| formula | space group | case | lab value | theory | result |
|---|---|---|---|---|---|
| Mg10GeBi | C2 | - | - | DFT-PBE | ρ 3.171 g/cm³; mean distance to the closest neighbouring atom 3.088 Å; unit cell dimension b 5.488 Å; mean bond length between the Ge site and its 12 nearest neighbours 3.129 Å |
| rhombohedral ZnSiP2 (zinc silicon phosphide) | R3m | - | ZnSiP2 (chalcopyrite, I-42d): density = 3.35 g/cm³ (pycnometric) | rev-vdW-DF2 | ρ 3.336 g/cm³; mean distance to the closest neighbouring atom 2.258 Å; lattice parameter a 3.801 Å; c-axis length 18.55 Å; mean bond length between the Zn site and its 3 nearest neighbours 2.288 Å |
| hexagonal CsHgSb (cesium mercury antimonide) | P63/mmc | - | - | DFT-PBE | ρ 5.942 g/cm³; mean distance to the closest neighbouring atom 3.287 Å; lattice parameter a 4.956 Å; c-axis length 11.96 Å; mean bond length between the Cs site and its 12 nearest neighbours 4.139 Å |
| tetragonal Cd-Bi compound CdBi2 | I4122 | - | - | DFT-PBEsol | ρ 8.857 g/cm³; mean distance to the closest neighbouring atom 2.941 Å; lattice parameter a 8.734 Å; c-axis length 5.214 Å; mean bond length between the Bi site and its 4 nearest neighbours 2.989 Å |
| Sr2ScNbO6 | P4/mmm | - | - | DFT-PBEsol | ρ 5.181 g/cm³; mean distance to the closest neighbouring atom 2.148 Å; lattice parameter a 5.701 Å; c-axis length 4.033 Å; mean bond length between the Sc site and its 6 nearest neighbours 2.063 Å |
| LaInSb | I41md | - | - | DFT-PBE | ρ 6.574 g/cm³; mean distance to the closest neighbouring atom 3.065 Å; lattice parameter a 4.349 Å; c-axis length 20.06 Å; mean bond length between the Sb site and its 3 nearest neighbours 2.971 Å |
| alpha-Sn | Fd-3m | -1% biaxial strain in the (001) plane | unstrained Sn (grey, Fd-3m): density = 5770 kg/m³ (298 K) | DFT-PBEsol | ρ 5.738 g/cm³; mean distance to the closest neighbouring atom 2.816 Å; minimum first-shell distance around Sn 2.816 Å; maximum distance from Sn to its first-shell neighbors 2.816 Å; strain along the (001) plane normal 1.047 % |
| orthorhombic CrVS4 (chromium vanadium sulfide) | Cmmm | - | - | DFT-PBE | ρ 3.613 g/cm³; mean distance to the closest neighbouring atom 2.315 Å; lattice parameter a 7.892 Å; unit cell dimension b 7.967 Å; c-axis length 3.380 Å; mean bond length between the V site and its 6 nearest neighbours 2.344 Å |
| hexagonal NbMo3S8 (niobium molybdenum sulfide) | P-6m2 | - | - | rev-vdW-DF2 | ρ 4.851 g/cm³; mean distance to the closest neighbouring atom 2.426 Å; lattice parameter a 3.206 Å; c-axis length 24.50 Å; mean bond length between the Nb site and its 6 nearest neighbours 2.452 Å |
| trigonal WReS3Se | P3m1 | - | - | PBE+D3(BJ) | ρ 8.370 g/cm³; mean distance to the closest neighbouring atom 2.421 Å; lattice parameter a 3.220 Å; c-axis length 12.05 Å; mean bond length between the W site and its 6 nearest neighbours 2.474 Å |
| cubic potassium hexabromostannate | - | (110)-plane biaxial strain: -1.5% | unstrained K2SnBr6 (phase not stated): density = 3.783 g/cm³ | DFT-PBE | ρ 3.574 g/cm³; mean distance to the closest neighbouring atom 2.895 Å; minimum first-shell distance around Sn 2.638 Å; maximum distance from Sn to its first-shell neighbors 2.644 Å; strain along the (110) plane normal 1.325 % |
| HfVSi8C10 | Cm | - | - | DFT-PBE | ρ 4.271 g/cm³; mean distance to the closest neighbouring atom 1.907 Å; lattice parameter a 5.459 Å; unit cell dimension b 15.94 Å; c-axis length 5.457 Å; β (conventional cell) 109.9 degrees |